Simulation summary

Compound & Symmetry & Case & Theory & Remark & Result \\
\hline
tetragonal Sr$_{2}$ZnGa$_{3}$Al$_{4}$ & P$\bar{4}$m2, No. 115 & point defect Au$_\text{Ga}$ (4-fold site), 1-in-12 replacement & r²SCAN+SOC & - & density of states within about 0.4 eV of the Fermi level 0.247 states/eV per atom \\
hexagonal Ta$_{4}$GaC$_{3}$ & P6$_{3}$/mmc, No. 194 & point defect N$_\text{C}$ (site 1 of 2), 5.56% N doping & HSEsol & - & density of states within about 0.4 eV of the Fermi level 0.255 states/eV per atom \\
trigonal TaGe$_{2}$ & P3$_{2}$12, No. 153 & point defect V$_\text{Ge}^{×}$, 27 atoms/cell & DFT (r2SCAN) & - & density of states within about 0.4 eV of the Fermi level 0.312 states/eV per atom \\
PdNi2Si2 & P4/mbm & - & DFT-LDA & - & density of states within about 0.4 eV of the Fermi level 0.187 states/eV per atom \\
MnTe2 & P-3m1 & Fe substituting for Mn, 1 in 9 & r²SCAN+rVV10 & - & density of states within about 0.4 eV of the Fermi level 0.475 states/eV per atom; spin polarisation near the Fermi level 33.01 %; net spin moment of the cell 27.38 μB; largest spin moment on one atom 3.679 μB \\
tetragonal Ba$_{2}$V$_{5}$O$_{9}$ & P4/mmm, No. 123 & point defect Ba$_\text{V}^{×}$ (6-fold site), 32 atoms/cell & r²SCAN+rVV10 & - & density of states within about 0.4 eV of the Fermi level 0.281 states/eV per atom \\
NbW2Al & Immm & - & OFR2 & - & density of states within about 0.4 eV of the Fermi level 0.882 states/eV per atom \\
Co3Cu & P-6m2 & Pd substituting for Cu, 12.5% Pd & DFT (r2SCAN) & - & density of states within about 0.4 eV of the Fermi level 0.723 states/eV per atom; spin polarisation near the Fermi level -63.91 %; net spin moment of the cell 42.71 μB; largest spin moment on one atom 1.926 μB \\
tetragonal Zr$_{5}$Te$_{4}$ & I4/m, No. 87 & point defect Ca$_\text{Zr}$ (12-fold site), 1-in-15 replacement & DFT (r2SCAN) & - & density of states within about 0.4 eV of the Fermi level 0.666 states/eV per atom \\
Ti5Al11 & P4mm & Zn substituting for Al (site 7 of 7), 1 in 22 & DFT (r2SCAN) & - & density of states within about 0.4 eV of the Fermi level 0.441 states/eV per atom \\
V2AlF9 & P-3m1 & Co substituting for V, 1 in 6 & DFT (PBEsol) & - & density of states within about 0.4 eV of the Fermi level 0.489 states/eV per atom; spin polarisation near the Fermi level 64.21 %; net spin moment of the cell 12.1 μB; largest spin moment on one atom 2.655 μB \\
trigonal TaSi$_{2}$ & P3$_{1}$12, No. 151 & point defect Be$_\text{Si}$, 1-in-18 replacement & DFT-LDA & - & density of states within about 0.4 eV of the Fermi level 0.277 states/eV per atom \\
orthorhombic Ni$_{2}$VS$_{4}$ & Imma, No. 74 & point defect Pt$_\text{Ni}$ (4-fold site), 1-in-8 replacement & DFT (PBEsol) & - & density of states within about 0.4 eV of the Fermi level 0.593 states/eV per atom; spin polarisation near the Fermi level 4.83 %; net spin moment of the cell 2.19 μB; largest spin moment on one atom 0.753 μB \\
trigonal Sn$_{2}$Pt$_{2}$S$_{3}$Se$_{5}$ & P3m1, No. 156 & point defect Fe$_\text{Pt}$ (next to 6 Se), 1-in-6 replacement & rVV10 & - & density of states within about 0.4 eV of the Fermi level 0.267 states/eV per atom; spin polarisation near the Fermi level -27.68 %; net spin moment of the cell 1.745 μB; largest spin moment on one atom 1.596 μB \\
orthorhombic NbRh & Pmma, No. 51 & point defect Hf$_\text{Nb}$ (site 2 of 2), 1-in-12 replacement & hybrid DFT (HSE06) & doubtful: the cells may differ in a second way, such as a distortion that only some of them made, so their differences needn't come from the stated change & density of states within about 0.4 eV of the Fermi level 0.452 states/eV per atom \\
trigonal TiPtTe$_{4}$ & P$\bar{3}$m1, No. 164 & point defect Bi$_\text{Pt}$, 1-in-4 replacement & BEEF-vdW & - & density of states within about 0.4 eV of the Fermi level 0.587 states/eV per atom \\
hexagonal Mg$_{3}$Y$_{3}$CuGe$_{2}$ & P$\bar{6}$2m, No. 189 & point defect H$_\text{i}^{×}$, 27 atoms/cell & SCAN+rVV10 & - & density of states within about 0.4 eV of the Fermi level 0.381 states/eV per atom \\
A15 Mo$_{3}$Si & - & - & r²SCAN+rVV10 & - & density of states within about 0.4 eV of the Fermi level 0.459 states/eV per atom \\
monoclinic Hf$_{2}$FeSi$_{2}$ & C2/m, No. 12 & point defect V$_\text{Hf}^{×}$ (10-fold site), 30 atoms/cell & vdW-DF-cx & - & density of states within about 0.4 eV of the Fermi level 0.619 states/eV per atom \\
tetragonal La$_{2}$NiGa$_{10}$ & I4/mmm, No. 139 & - & vdW-DF3-opt1 & - & density of states within about 0.4 eV of the Fermi level 0.286 states/eV per atom \\
rhombohedral Mg$_{2}$Ta$_{2}$Ir$_{3}$ & R$\bar{3}$m, No. 166 & - & DFT-LDA & - & density of states within about 0.4 eV of the Fermi level 0.407 states/eV per atom \\
rhombohedral Mg$_{5}$Ta$_{3}$N$_{8}$ & R$\bar{3}$m, No. 166 & point defect Mg$_\text{Ta}^{×}$, 32 atoms/cell & DFT (PBEsol) & - & density of states within about 0.4 eV of the Fermi level 0.185 states/eV per atom \\
orthorhombic SrGaBi & Pnma, No. 62 & - & vdW-DF3-opt1 & - & density of states within about 0.4 eV of the Fermi level 0.201 states/eV per atom \\
orthorhombic TiNbO$_{4}$ & Pmma, No. 51 & point defect V$_\text{Nb}^{×}$, 24 atoms/cell & optB88-vdW & - & density of states within about 0.4 eV of the Fermi level 0.182 states/eV per atom; spin polarisation near the Fermi level -71.92 %; net spin moment of the cell 1 μB; largest spin moment on one atom 0.401 μB \\
SrY2Sn9 & P4/mmm & - & HSEsol & - & density of states within about 0.4 eV of the Fermi level 0.399 states/eV per atom \\
tetragonal Be$_{12}$Pd & I4/mmm, No. 139 & point defect Ag$_\text{Pd}$, 1-in-4 replacement & DFT (PBEsol) & - & density of states within about 0.4 eV of the Fermi level 0.181 states/eV per atom \\
monoclinic CaY$_{2}$ZrAs$_{4}$ & P2/m, No. 10 & point defect V$_\text{Ca}^{×}$, 32 atoms/cell & SOGGA & - & density of states within about 0.4 eV of the Fermi level 0.313 states/eV per atom \\
trigonal Mo$_{2}$V$_{2}$S$_{3}$Se$_{5}$ & P3m1, No. 156 & - & r²SCAN+D3(BJ) & - & density of states within about 0.4 eV of the Fermi level 0.204 states/eV per atom; spin polarisation near the Fermi level -18.07 %; largest spin moment on one atom 1.084 μB \\
L12 PtCu$_{3}$ & - & point defect Al$_\text{Cu}$, 1-in-24 replacement & hybrid DFT (HSE06) & - & density of states within about 0.4 eV of the Fermi level 0.191 states/eV per atom \\
orthorhombic Ti$_{5}$TaAl$_{6}$ & Cmmm, No. 65 & point defect V$_\text{Ti}^{×}$ (next to 8 Al and 4 Ti), 36 atoms/cell & r²SCAN+SOC & - & density of states within about 0.4 eV of the Fermi level 0.731 states/eV per atom \\
Ti4VAl2C3 & R-3m & Cl substituting for C (next to 3 Ti and 3 V), 1 in 12 & DFT (PBEsol) & - & density of states within about 0.4 eV of the Fermi level 0.444 states/eV per atom \\
TaSe4 & C2/c & - & OFR2 & - & density of states within about 0.4 eV of the Fermi level 0.270 states/eV per atom \\